Crystal  Space group  System  Method  Remark  Result
O-covered Ir(111) (0.25 ML, fcc sites, 2×2)  -  surface Ir atom (bonded to 9 Ir, and to Cl of the adsorbate; 1.2 Å below the adsorbate-free surface's top heavy atom; one of 2 alike) beside intact adsorbed HfCl4, at a coverage of 0.98/nm²  r2SCAN ΔSCF on r2SCAN+rVV10 geometries  its lab check passed, but had no case like this  Fermi-referenced Ir 4f7/2 XPS binding energy calibrated to a single measured peak 60.46 eV; Ir 4f7/2 chemical shift referenced to the substrate's own Ir 4f7/2 line -0.35 eV; initial-state term of ΔEB(Ir 4f7/2) relative to the substrate line -0.39 eV; Ir 4f7/2 final-state shift vs. the substrate line 0.04 eV
Mo  Im-3m  Ir substitutional (IrMo)  PBEsol + defect scattering theory  -  residual resistivity per atomic percent in the dilute limit 4.44 μΩ cm per at.%
β-Si3N4(0001) with 6.0 NH2 and 6.0 NH per nm²  -  etch step (*N)2(*NH)SiH + H2O(g) → (*N)2SiH(OH)···*NH2 (H2O adding across the Si-N back bond (to *NH)), 1.50 nm² cell  r2SCAN+rVV10  -  vibrational zero-point correction to ΔE‡ with respect to the pre-reaction adsorption complex -0.07 eV; zero-point vibrational energy (ZPVE) contribution to the transition state energy relative to isolated reactants 0.01 eV; zero-point energy correction to the adsorption energy prior to reaction 0.08 eV; zero-point energy correction to the reaction energy relative to the separated reactants 0.16 eV
wurtzite Al0.67Sc0.33N with La on 8.33% of the cation sites  -  (0001) film at 0% biaxial strain, one quasi-random Al28Sc16La4N48 cell  HSE06 on r2SCAN+rVV10 geometries  this method missed its lab check  calculated band gap (counting any defect levels) 3.8 eV
α-quartz O2Si  -  vacancy–B defect pair (VO–BSi), charge 0, spin 1/2, about C1 symmetry, nucleus: O with 1 B at 1.36 Å and 1 Si at 1.62 Å, 3.55 Å from the atom with the most spin  r2SCAN on HSE06 geometries  in a test radical the isotropic part was over 25% off the all-electron value  ¹⁷O Fermi contact term -7.95 MHz; A_dip(¹⁷O) (A∥ = A_iso + 2A_dip) -1.70 MHz
the reaction SiH3SiH2* → SiH3* + SiH2* on Co/Si-terminated CoSi(100)  -  -  RPBE//rev-vdW-DF2  the saddle has no imaginary mode on a rigid slab  activation energy from the adsorbed reactant 0.39 eV
monoclinic HfO2  -  H–N defect pair (H_i–N_O), charge +1, spin 1/2, on the O site with 3 Hf at a mean 2.08 Å, about C1 symmetry, nucleus: O with 3 Hf at 2.05 to 2.14 Å, 2.7 Å from the atom with the most spin  HSE06  this charge is never the stable one  ¹⁷O Fermi contact term -6.96 MHz; A_dip(¹⁷O) (A∥ = A_iso + 2A_dip) -5.74 MHz; ¹⁷O quadrupole coupling constant 1.59 MHz; EFG asymmetry parameter η 0.51; spin density integrated over the atom's Voronoi cell 0.032 electrons; integrated s spin density inside the atomic PAW sphere 0.001 electrons
diamond cubic Si  -  C in an interstitial position (C_i), charge -1, spin 1/2, about Cs symmetry, nucleus: Si with 1 C at 1.80 Å and 3 Si at 2.33 to 2.44 Å, 3.02 Å from the atom with the most spin  HSE06  the isotropic part lacks core polarization  eigenvalue of A(²⁹Si) closest to zero -67.5 MHz; intermediate-magnitude principal value of the ²⁹Si hyperfine tensor -68.4 MHz; largest-magnitude principal value of the ²⁹Si hyperfine tensor -71.7 MHz
Ge(100)-(2×1) with 0.5 ML OH and 0.5 ML H (one of each on every dimer, OH all on one side of the row)  -  band of the Ge-O stretch of OH bonded to Ge (2 modes per cell) at the reacting site before the step O-H* + Hf(NMe2)4 → O-Hf(NMe2)3* + HNMe2, 1.3 nm² surface cell  rev-vdW-DF2  not checked against measurements  infrared intensity I⊥ (per cell, field perpendicular to the surface plane) 46 km/mol
bcc W(110) / D513 Ni2Al3(11-20) junction  -  layers listed bottom to top, 9:2 commensurate supercell, up to 1.6% strain, close-packed directions misaligned by 12° between successive crystals  r2SCAN + Landauer transport  this method missed its lab check on sharp joins of pure metals; an idealized interface  specific resistance (resistance × area) 3.12 fΩ m²; average reflection probability R for electrons incident from the lower W side 72.1 %; average electron reflection probability on incidence from the upper Ni2Al3 62.4 %; specific Landauer conductance (per unit area) 0.2159 ×10¹⁵ S/m²
amorphous Si28B6P4O75 (BPSG, 3 B : 2 P : 14 Si)  -  one Ar atom, at one cell's bottleneck, in a ring of 5 Si, 3 B, 2 P and 10 O atoms, centred 1.95 Å from the nearest atom of the undisturbed glass, closest contact Ar to B 2.56 Å  r2SCAN+rVV10  not checked against measurements; the glass is a bond-switching model  activation energy for permeation, from the gas phase to the top of the easiest path through the glass 1.15 eV; diffusion barrier (highest point on the lowest-barrier path through the glass, relative to the lowest-energy site) 1.41 eV; ΔZPE (permeation barrier) 0.02 eV
Mn_Al at the Σ5 (310)[001] STGB of CsCl-type NiAl  -  Γ = 1/0.78 atoms/nm²  RPBE  not checked against measurements  E_seg at the most stable segregation site, relative to a substitutional site in bulk NiAl (negative if bound) -0.07 eV
SiO2 on Si(001) under 1.5% biaxial tension  -  O atom (bonded to 2 Si at 1.63 Å with an angle of 151°; 6.0 Å from the defect's centre; 5.0 Å into the amorphous SiO2 from the interface) at interstitial H (charge +1; 4.7 Å into the amorphous SiO2 from the interface) in a stack  HSE06  one small model of the interface  IAO-derived net atomic charge q(O) in the ground state -0.92 e
Al3V  I4/mmm  (001) surface plane, outer planes as cut: AlV/Al2/AlV/Al2 at depths of 0.0/2.1/4.1/6.2 Å, axes: 3.8 × 3.8 × 8.3 Å  r2SCAN+rVV10//rev-vdW-DF2  not checked against measurements  work function φ 4.4 eV
Y in place of Zr paired with a vacancy of O at the 180° domain wall on (010) in polar orthorhombic (Pca21) ZrO2  -  with the tetragonal pattern kept and the polar layers in register, charge +1, defect at (0, 0, 0) and (0.25, -0.25, 0.25) of the non-polar parent's cell, 3-fold O site, one defect per 54 Å² of wall, wall moving with oxygen staying in its cation tetrahedron  r2SCAN on r2SCAN+rVV10 geometries  not checked against measurements  barrier to domain-wall motion in the defect-free reference, same wall area 0.056 eV
V_O in a-InGaZnO4  -  168-atom model no. 8  HISS  a learned potential made the glass; not checked against measurements; corrected for the glass's own relaxation; a lower path may be missing  Em (long-range, from the deepest site), q = +2 1.89 eV
NH2/NH3-terminated AlN(0001) (3:1, one adsorbate on each top Al atom)  -  surface N atom (bonded to 3 H and Al; donating 2 H bonds to N, donating an H bond to O; 0.1 Å below the adsorbate-free surface's top heavy atom) beside reacted HCOOH (split into CHO2 (with no bond to the surface) and H (on N)), at a coverage of 1.00/nm²  r2SCAN ΔSCF on r2SCAN+rVV10 geometries  its lab check passed, but had no case like this; the slab has an unscreened polarization field; the slab's own field lowers the top's lines by roughly 0.55 eV against the substrate's; other products may be lower  nitrogen 1s ionisation energy referred to the adsorbate-free surface's vacuum level after calibration against a single measured line 403.07 eV; N 1s chemical shift referenced to the substrate's own N 1s line 2.37 eV; initial-state term of ΔEB(N 1s) relative to the substrate line 1.18 eV
amorphous mixed oxide of indium, gallium and zinc in the atomic proportions 2:1:1  -  Ga atom (bonded to 4 O; 3.71 Å from the defect) at an O vacancy holding one H (charge +1; as H on metal; the missing O was bonded to 1 In, 1 Ga and 1 Zn; nearest metals Ga at 1.8 Å, In at 2.3 Å, Zn at 2.6 Å, Ga at 3.3 Å and Zn at 3.5 Å)  LAK on r2SCAN geometries  such values missed their lab check; a learned potential made the glass; the sign means little, as η is near 1  C_Q(⁷¹Ga) 12.8 MHz
hydrogen-terminated 4H-SiC(0001) with one Si-H bond per top-layer Si atom  -  etch step (*C)3SiH + CH3(g) → (*C)3Si• + CH4(g) (CH3• taking H), cell area 0.98 nm²  HSE06-D3(BJ)//r2SCAN+rVV10  not checked against measurements; on the hexagonally stacked one of this polytype's two terraces  adsorption energy E_ads before reaction (negative = exothermic) -0.12 eV; overall reaction energy (isolated reactants to isolated products) -0.77 eV; reaction energy before product desorption (relative to isolated reactants) -0.90 eV; desorption energy E_des of the volatile product 0.13 eV
Re  P63/mmc  H migration by the interstitial mechanism, no tunneling, in the slowest direction, within the (001) plane  RPBE + harmonic transition-state theory on rescaled r2SCAN geometries and vibrations  the same calculation in r2SCAN missed its lab check on activation energies  log₁₀[D(100 °C)/(m² s⁻¹)] -16.5; log₁₀[D(400 °C)/(m² s⁻¹)] -11.8; log₁₀[D(800 °C)/(m² s⁻¹)] -9.7; diffusion activation energy Q (from the slope of the Arrhenius plot at 400 °C) 0.76 eV; common logarithm of the diffusion frequency factor D₀ in m²/s at 400 °C -6.1
hexagonal La2O3  -  N dopant on an O site (NO), charge 0, spin 1/2, on the O site with 6 La at a mean 2.73 Å, about D3d symmetry, nucleus: La with 6 O at 2.35 to 2.73 Å and 1 N at 2.76 Å, 2.76 Å from the atom with the most spin, mean of 6 alike  HSE06  the isotropic part lacks core polarization  ¹³⁹La A-tensor principal component (smallest in magnitude) -4.19 MHz; principal ¹³⁹La hyperfine coupling of second-largest magnitude -6.10 MHz; largest-magnitude principal value of the ¹³⁹La hyperfine tensor 23.6 MHz
gaseous AlMe(OMe)2  -  name: dimethoxo(methyl)aluminium  binary-encounter-Bethe (BEB) theory on Hartree-Fock orbitals with an ωB97M-V threshold  not checked against measurements  electron-impact total ionization cross section (TICS) at 12 eV 0.399 Å²; electron-impact total ionization cross section (TICS) at 15 eV 1.58 Å²; electron-impact total ionization cross section (TICS) at 20 eV 4.53 Å²; electron-impact total ionization cross section (TICS) at 30 eV 9.18 Å²; electron-impact total ionization cross section (TICS) at 50 eV 13.2 Å²; electron-impact total ionization cross section (TICS) at 70 eV 14.3 Å²
the reaction Si3H8* → SiH3SiHSiH3* + H* on Si-terminated NiSi2(111)  -  -  optB88-vdW//rev-vdW-DF2  not checked against measurements  reaction energy with each species adsorbed separately -0.74 eV
the gas-phase dissociative electron attachment e⁻ + SbFBr → SbBr⁻ + F  -  -  ωB97M-V//ωB97X-D3(BJ)  not checked against measurements  thermodynamic energy threshold E_thr at 0 K 2.69 eV